First-principles data

Calculations on a Zn atom (bonded to 4 O; 3.59 Å from the defect) at an O vacancy (charge 0; the missing O was bonded to 2 In and 1 Zn; nearest metals In at 1.6 Å, In at 1.7 Å, Zn at 2.2 Å, Ga at 3.2 Å and Zn at 3.3 Å) in amorphous InGaZnO4 with a low mass density of 5.24 g cm⁻³ with r2SCAN (remark: not checked against measurements; a learned potential made the glass; with the core hole its sign may differ) yield a Zn 1s BE shift (initial state only) vs. mean Zn BE of the defect-free film of -0.25 eV and a ΔE_B(Zn 1s, initial state) with respect to the same site in the defect-free cell of 0.14 eV.